Simulation summary

With PBE0@PBE, we obtain for a two-dimensional crystal of S3 Se1 Sn2 (remark: doubtful) an ionization potential of 7.10 eV.

Calculations on a sheet of WMoSeS2Te (-0.8% uniaxial strain along a shortest lattice vector) with rSCAN (remark: doubtful) yield an ionization potential of 6.20 eV.

Calculations on a two-dimensional crystal of Ca1 Cl4 Hg1 with PBEsol yield an ionization potential of 7.64 eV.

With PBE, we obtain for a two-dimensional crystal of indium monoiodide (+1.6% equibiaxial in-plane strain) an ionization potential of 4.75 eV.

With PBE, we obtain for a sheet of TiPt2S2Se4 (-2% uniaxial strain along a shortest lattice vector) (remark: doubtful) an ionization potential of 5.37 eV.

With HSE06, we obtain for a sheet of Li4OI2 (+0.75% biaxial strain in its plane) an ionization potential of 6.68 eV.

Calculations on a two-dimensional crystal of Mo1 S3 Se3 W2 (uniaxial strain of +1.2% in the sheet plane, transverse to the shortest primitive vector) with r²SCAN (remark: doubtful) yield an ionization potential of 5.57 eV.

Calculations on a sheet of Pt2SSe3 with PBE (remark: doubtful) yield an ionization potential of 5.62 eV.

Calculations on a two-dimensional crystal of tin(II) selenide with PBE yield an ionization potential of 4.36 eV.

With HSE06+D3(BJ), we obtain for a two-dimensional crystal of Ga1 In1 Se2 (remark: doubtful) an ionization potential of 6.37 eV.

With r2SCAN+D3(BJ), we obtain for a sheet of CdI2 an ionization potential of 6.65 eV.

With r²SCAN, we obtain for a two-dimensional crystal of Mo2 S3 Se1 (-1.5% uniaxial strain along the shortest lattice vector) (remark: doubtful) an ionization potential of 5.76 eV.

With HSE06@PBE, we obtain for a two-dimensional crystal of In2 S1 Se1 (+1.2% equibiaxial in-plane strain) (remark: doubtful) an ionization potential of 6.64 eV.

Calculations on a two-dimensional crystal of Ga1 In1 S2 (+3% in-plane uniaxial strain perpendicular to the shortest lattice vector, other dimensions fixed) with PBE+D3(BJ) (remark: doubtful) yield an ionization potential of 6.11 eV.

Calculations on a two-dimensional crystal of Al1 Ga1 Te2 (-1.6% equibiaxial in-plane strain) with r²SCAN (remark: doubtful) yield an ionization potential of 5.55 eV.

Calculations on a two-dimensional crystal of S1 Se5 Sn3 (+3% equibiaxial in-plane strain) with PBEsol (remark: doubtful) yield an ionization potential of 6.30 eV.

With HSE06, we obtain for a two-dimensional crystal of indium(II) selenide an ionization potential of 6.46 eV.

With revPBE, we obtain for a two-dimensional crystal of Pt1 Se4 Zr1 an ionization potential of 5.15 eV.

With r²SCAN, we obtain for a two-dimensional crystal of Mo1 O6 W1 (+1.6% equibiaxial in-plane strain) (remark: doubtful) an ionization potential of 8.68 eV.

Calculations on a two-dimensional crystal of bismuth tribromide with PBE+D3 yield an ionization potential of 7.28 eV.

With AM05, we obtain for a two-dimensional crystal of magnesium dichloride an ionization potential of 8.24 eV.

With optB88-vdW, we obtain for a sheet of PdPtSe2S2 an ionization potential of 5.39 eV.

With r²SCAN, we obtain for a sheet of MoSTe (remark: doubtful) an ionization potential of 4.51 eV.

With HSE06@PBE, we obtain for a two-dimensional crystal of molybdenum trisulphide an ionization potential of 7.09 eV.